{"compound": "reaction cyclo[CCCHCHCH]* → CCHCHCHC* on Mo(110) precovered with 10.7 O per nm²", "system": "surface cell area 1.12 nm²", "method": "r2SCAN+rVV10//rev-vdW-DF2", "remark": "the same calculation in rev-vdW-DF2 missed its lab check on clean surfaces' barriers; the layer rearranges into a higher form than its reference, and a lower one may exist; the layer has a lower arrangement that the search missed", "reverse activation barrier from the adsorbed product [eV]": 1.26}